Calculated properties

EAM (force field) gives W$_2$CoPt$_5$ (space group Amm2) a K$_0$ of 229 GPa.
HSEsol predicts that MgSc$_2$MnO$_6$(11-20) (space group R-3) (film thickness 7.9 Å) has a net magnetization of 0.3 Bohr magnetons per atom.
PBEsol predicts that a Ge atom occupying a P lattice site (GeP) (site 1 of 7) in ordered Ga$_{0.875}$Al$_{0.125}$P$_{0.875}$As$_{0.125}$ (space group Cm) (1 of 14 replaced) has a computed largest E$_g$ near the Fermi energy of 0.720 eV and a computed ε(lowest unoccupied) − ε(highest occupied) of 0.000 eV.
HSE06 predicts that BaPbZr$_2$O$_6$ (space group Fm-3m) has a length of lattice vector a of 8.341 angstrom, a theoretical density of 7.129 g/cc, a mean distance to the closest neighbouring atom of 2.258 angstrom and an average distance d$_{avg}$ from Zr to the 6 nearest atoms of 2.085 angstrom.
PET-MAD-S 1.6 (machine-learned potential) gives Nb$_2$WMo$_8$ (space group C2/m) a formation energy per atom of 0.0 eV per atom.
r2SCAN predicts that Ge substituting for Se in rock-salt MgSe (space group Fm-3m) (1 in 27) has a computed largest E$_g$ near the Fermi energy of 0.821 eV and a computed ε(lowest unoccupied) − ε(highest occupied) of 0.000 eV. Experimentally, undoped MgSe (zinc blende, F-43m) has a band gap of 4.05 eV (300 K).
r2SCAN+rVV10 predicts that Mg$_2$ScPd(110) (space group F-43m) (film thickness 4.7 Å) has a work function φ of 3.8 eV.
r2SCAN predicts that orthorhombic beryllium silicon nitride(100) (space group Pna2$_1$) (film thickness 5.0 Å) has a surface formation energy of 2.2 J m-2.
WC gives neutral Ca on the Bi site (CaBi) in BaCaBiBr (space group R-3m) (periodic cell with 32 atoms) (remark: doubtful: a missing or small moment may come from starting with too little spin, or none) a net spin magnetization integrated over the cell of 0.000 μ_B and a highest spin moment of any atom of 0.000 μ_B.
PBEsol gives Ta$_3$Ru$_4$Al(110) (space group P4/mmm) (film thickness 10.8 Å) a surface formation energy of 2.5 J m-2.
rigid-ion Morse (force field) gives CaSiO$_3$ (calcium metasilicate) (space group Cmcm) a K$_0$ of 211 GPa. Measurements on CaSiO3 (perovskite, Pm-3m) find a bulk modulus of 246 GPa (third-order Birch-Murnaghan fit, X-ray diffraction compression).
r2SCAN+rVV10 gives a Si atom occupying an Al lattice site (SiAl) in FeCu$_2$Al$_4$ (space group I4/mmm) (1 of 20 replaced) a ΔE$_{sub}$ of 0.1 eV.
r2SCAN+D3(BJ) predicts that a Te atom occupying a S lattice site (TeS) (site 2 of 3) in PdNb$_2$S$_6$ (space group C2/m) (1 of 18 replaced) has a length of lattice vector a of 12.05 angstrom, a unit-cell edge length b of 3.295 angstrom, a lattice constant c of 10.18 angstrom, a mean distance between the dopant and its 3 nearest neighbours of 2.717 angstrom and a ΔV/V (per-atom volumes) of 3.586 %.
r2SCAN gives the (100) surface of RhPt3 (space group I4/mmm) (7.8 Å film) a computed band-gap energy of 0.0 eV.
vdW-DF-cx gives K$_3$Sb$_2$(110) (space group C2/c) (film thickness 6.4 Å) an electron affinity χ of 1.0 eV.
PBEsol gives WPt$_4$ (space group I4/m) a c$_{33}$ of 442.1 GPa, a c$_{44}$ of 163.0 GPa, a Poisson's ratio (Hill) of 0.320, a polycrystalline longitudinal elastic wave velocity v$_l$ of 4.723 km s⁻¹, a polycrystalline shear wave velocity of 2.429 km s⁻¹ and a θ$_D$ from the mean sound velocity of 328.3 K.
MACE-MPA-0 (machine-learned potential) predicts that neutral Sn on the Te site (SnTe) in ordered Sn$_{0.5}$Ge$_{0.5}$Se$_{0.5}$Te$_{0.5}$ (space group Pm) (32-atom simulation cell, with respect to the elemental phases) has a defect formation energy of 0.9 eV.
EV93 predicts that the (100) surface of CaZnAl (space group Imm2) (4.5 Å film) (remark: doubtful) has a near-Fermi-level density of states (DOS, window half-width ≈ 0.2 eV) of 0.597 states/eV per atom.
HISS gives Sc$_3$Zr$_2$N$_4$(10-11) (space group R-3m) (film thickness 11.0 Å) a work function φ of 3.8 eV.
PET-MAD-S 1.6 (machine-learned potential) predicts that Hf$_2$PdH$_2$(101) (space group I4/mmm) (film thickness 9.2 Å) has a surface formation energy of 2.1 J m-2.
r2SCAN predicts that an In atom occupying a Zn lattice site (InZn) in BaSr$_2$Zn (space group C2/m) (1 of 8 replaced) has a length of lattice vector a of 8.207 angstrom, a unit-cell edge length b of 8.211 angstrom, a lattice constant c of 11.38 angstrom, a mean distance between the dopant and its 8 nearest neighbours of 3.516 angstrom and a ΔV/V (per-atom volumes) of 1.066 %.
PET-OMAD-S (machine-learned potential) gives the neutral Zn vacancy (VZn) in Pd$_2$ZnIn (space group P4/mmm) (32-atom simulation cell, with respect to the elemental phases) a defect formation energy of 1.6 eV.
BEEF-vdW gives the (11-20) surface of Sr2SbBr (space group R-3m) (7.1 Å film) a surface formation energy of 0.6 J m-2.
r2SCAN predicts that Ti$_5$VSn$_2$O$_2$ (space group Amm2) has a formation energy per atom of -1.2 eV per atom.
PBEsol predicts that ordered Cs$_{0.25}$Li$_{0.75}$NbS$_3$ (space group Im-3) has a formation energy per atom of -1.0 eV per atom.
LDA predicts that NaCl-type silver fluoride(001) (film thickness 9.8 Å) (remark: doubtful: it includes the strain energy of another functional's geometry) has a surface formation energy of 0.4 J m-2.
SCAN predicts that W substituting for Zr in ZrTiPd (space group P4/nmm) (1 in 8) (remark: doubtful: it includes the strain energy of another functional's geometry) has a ΔE$_{sub}$ of 1.5 eV.
r2SCAN predicts that a Ti atom occupying a Sc lattice site (TiSc) in ScNi$_2$AsO$_6$ (space group R3) (1 of 4 replaced) has a length of lattice vector a of 5.027 angstrom, a lattice constant c of 13.68 angstrom, a mean distance between the dopant and its 6 nearest neighbours of 2.068 angstrom and a ΔV/V (per-atom volumes) of -0.515 %.
PBEsol gives a (110)-oriented surface of AlVO$_4$ (aluminum vanadate) (space group Cmcm) (film thickness 9.1 Å) an ionisation energy of 7.8 eV.
MACE-MPA-0 (machine-learned potential) predicts that half-Heusler ZrNiGe(110) (space group F-43m) (film thickness 10.3 Å) has a surface formation energy of 1.9 J m-2.
r2SCAN+D3(BJ) gives PdZrAs$_2$ (space group P4/nmm) a near-Fermi-level density of states (DOS, window half-width ≈ 0.2 eV) of 0.555 states/eV per atom.
PBEsol+DMFT gives Fe$_2$PtCo$_6$ (space group C2/m) a maximum dynamically screened moment of a d shell in the paramagnetic state of 1.910 μ_B and a max. d-shell μ$_{inst}$ of 2.435 μ_B.